| Formula | Symmetry | Case | Theory | Remark | Result |
|---|---|---|---|---|---|
| V_O near the a-HfO₂/1L-WSe₂ interface | - | 6.3 Å into the amorphous HfO2 from interface 1, total charge 0, reaction: among the atoms of the O vacancy + H2, a step that breaks Hf-O, Hf-O, Hf-O and Hf-H and forms Hf-H and Hf-O | r2SCAN+rVV10 | one path at one site in one model; a more direct path may be much lower; the H2 is bound to the site; a doubtful saddle; no saddle lies above both ends; more than one step, with one saddle converged; not checked against measurements | back-reaction barrier, Eb,rev 1.56 eV |
| wurtzite gallium(III) nitride | #186 | B–In defect pair (B_Ga–In_Ga), charge +1, spin 1/2, about C1 symmetry, nucleus: In with 4 N at 2.09 to 2.16 Å, part of the defect, 3.83 Å from the atom with the most spin | hybrid DFT (HSE06) | the isotropic part lacks core polarization | ¹¹⁵In isotropic hyperfine constant -2.89 MHz; b(¹¹⁵In) (A∥ = a + 2b) 0.33 MHz |
| the reaction RhCl3* → RhCl2* + Cl* on Rh(111) precovered with 5.0 C2H5 per nm² | - | 1.01 nm² cell | rev-vdW-DF2 | this method missed its lab check on clean surfaces' barriers; an adsorbed state may be short-lived; it may split as it lands; no saddle, and the path may rise further | peak energy of the proposed reaction pathway with respect to the adsorbed reactant 0.23 eV |
| amorphous In-Ga-Zn oxide (In:Ga:Zn = 5:1:3) | - | In atom (bonded to 5 O and 1 H; to 6 O without the defect; 2.18 Å from the defect) at an O vacancy holding one H (charge +1; as H on metal; the missing O was bonded to 2 In and 2 Zn; nearest metals Zn at 1.8 Å, In at 2.2 Å, In at 2.2 Å, Zn at 2.9 Å and Zn at 3.5 Å) | DFT (r2SCAN) | not checked against measurements; a learned potential made the glass; without the cell's charged background, about 0.2 eV higher per unit of positive charge; with the core hole its sign may differ | initial-state ΔBE(In 1s) vs. the In mean in the defect-free film 0.28 eV; change in the atom's initial-state In 1s binding energy on introducing the defect 0.49 eV |